GeMg2O6Si (space group R3, #146) / PET-OMAD-S (machine-learned potential) / G_Hill: 107.6 GPa / VRH Young's modulus: 270.1 GPa / Γ-point frequency of the computational cell's topmost phonon branch: 726.1 cm-1 / isotropic Poisson ratio (VRH): 0.255 / isotropic aggregate VP: 8.651 km s⁻¹ / aggregate shear-wave velocity VS: 4.959 km s⁻¹
CaCdAsH (space group P63mc), +1% uniaxial strain along [11-20] / r2SCAN / mean transverse normal strain: -0.269 %
intermetallic Ca2Pd3Au (space group R-3m, #166) / r2SCAN / theoretical electronic band gap: 0.00 eV
calcium gold antimonide (CaAuSb) (space group P63mc, #186), -1.2% strain applied along the [1-100] axis / optB86b-vdW / density of states within about 0.2 eV of the Fermi energy: 0.104 states/eV per atom
InHgF3 (space group Pm-3m) / vdW-DF-cx / ΔHf: -1.76 eV atom⁻¹
MoS3TeTi (space group P3m1, #156), under 4 GPa / HSEsol / maximum spin magnetic moment on a single atom: 0.514 μB
barium iridium zinc oxide (Ba2IrZnO6) (space group Fm-3m, #225), under 6 GPa / r2SCAN (remark: not the ground state) / volume: 12.8 Å³ per atom
Bi3InSe3Te3 (space group R3m, #160) / r2SCAN+rVV10 / ΔHf: -0.37 eV atom⁻¹
barium gold oxide (BaAuO2) (space group C2/m, #12) / r2SCAN-L / volume: 18.1 Å³ per atom
barium strontium titanium sulfide (BaSrTiS4) (space group P21/m, #11) / HSE06 / theoretical electronic band gap: 3.20 eV
lutetium thallium telluride (LuTlTe2) (space group R-3m, #166) / PBEsol / crystallographic density Dx: 8.227 g/cm³ / average nearest-neighbor distance: 3.105 Å / lattice constant a: 4.297 Å / c: 24.03 Å / Te-site bond length averaged over the 3 nearest neighbours: 3.014 Å [experimental value: density = 7.73 g/cm³ (α-NaFeO2 type, X-ray density), a = 4.41, c = 24.26 Å (α-NaFeO2 type)]
francium lutetium telluride (FrLuTe2) (space group P63/mmc, #194) / HSE06 (remark: without LO-TO splitting) / highest Γ-point phonon frequency: 155 cm-1
hafnium zirconium molybdenum nitride (HfZrMoN3) (space group P-6m2, #187) / HISS / density of states within about 0.4 eV of the Fermi energy: 0.419 states/eV per atom
WNb6Pd (space group I4/mmm) / r2SCAN+rVV10 / density of states within about 0.2 eV of the Fermi energy: 0.719 states/eV per atom
Sn3S5Se (space group P31m), -1.5% biaxial strain in the (0001) plane / r2SCAN+D3(BJ) / (0001) out-of-plane strain: 1.126 %
AlAsIn3P3 (space group Amm2, #38), +2.4% (010) biaxial strain, out-of-plane dimension fixed / PBEsol / theoretical direct gap Eg,dir: 0.494 eV